DFT results

r²SCAN run on wurtzite beryllium monoxide, (Vac_O–Vac_O) defect complex, charge 0, atom: Be with 2 O at 1.65 Å, 1.6 Å from the defect (remark: leaves out electrons in basins with no nucleus) finished: ground-state Bader charge of Be = 1.26 e, shift in the QTAIM atomic charge of Be from its value in the defect-free crystal = -0.46 e